DFT results

formula	symmetry	method	remark	result
palladium tin antimonide Pd₁₄SnSb	P4/mmm, No. 123	r2SCAN	-	atomic volume 15.5 Å³ per atom
Li2SrPbI6	R3	r²SCAN+rVV10	-	atomic volume 37.1 Å³ per atom
Ba2Pt2Al	C2/c	r2SCAN	-	reflectance (λ = 450 nm) 43 %; reflectance (λ = 550 nm) 53 %; reflectance (λ = 633 nm) 58 %; reflectance (λ = 650 nm) 58 %
C₁₅H₁₆O₄S	P1̄, No. 2	r²SCAN+rVV10	-	m_e* at 23° from b 8.4 m_0; electron effective mass at 7° from [111̄] 13 m_0
LiCa₂Rh₃ intermetallic	R3̄m, No. 166	r2SCAN	-	magnetic moment per atom 0.19 μB per atom
MoCoRh₂ intermetallic	Cmcm, No. 63	r2SCAN	metallic, and in good metals electrons carry most of the heat	Pugh ratio (K/G) 2.12; longitudinal wave speed c_L 6.14 km s⁻¹; transverse acoustic velocity 3.30 km s⁻¹; mean sound velocity v_m 3.68 km s⁻¹; characteristic Debye temperature Θ 462 K; minimum lattice thermal conductivity 1.3 W/(m·K)
silver indium fluoride Ag₅InF₈	I4̄, No. 82	r2SCAN	-	average atomic basin volume of silver from Bader analysis 16.7 Å³; average atomic basin volume of indium from Bader analysis 10.4 Å³; average atomic basin volume of fluorine from Bader analysis 11.3 Å³
Ca3Ta2O8	Cmce	r2SCAN	-	rate of change of the band gap with pressure 39.3 meV/GPa; computed bandgap volume deformation potential α_V -3.39 eV; computed logarithmic volume derivative of the minimum direct bandgap -3.39 eV; B 86.4 GPa
C₁₀H₂₁Cl₂N₃OPt	P1̄, No. 2	r²SCAN+rVV10	-	ΔE(VB1–VB2) 0.00 eV
cesium rubidium thallium bromide CsRbTlBr₃	P2₁/m, No. 11	r²SCAN+rVV10	-	electron effective mass m* 1.90 m_0
Ba2YNi3O7	Pmmm	r²SCAN+U	-	atomic volume 13.3 Å³ per atom
zirconium titanium antimonide Zr₆TiSb₂	P6̄2m, No. 189	r2SCAN	metallic, and in good metals electrons carry most of the heat	Pugh ratio (K/G) 2.04; longitudinal wave speed c_L 5.03 km s⁻¹; transverse acoustic velocity 2.74 km s⁻¹; mean sound velocity v_m 3.06 km s⁻¹; characteristic Debye temperature Θ 323 K; minimum lattice thermal conductivity 0.74 W/(m·K)